Computed values

| formula | symmetry | system | theory | calculated band gap [eV] |
|---|---|---|---|---|
| wurtzite InBi | - | - | HSE06 hybrid DFT | 0.00 |
| EuHg (110) surface | Pm-3m, cubic | d_slab = 10.7 Å | HISS | 0.00 |
| Mn2GeBr6 | C2/m | - | HISS | 3.97 |
| YScRhPt | P4mm, tetragonal | - | EV93 | 0.00 |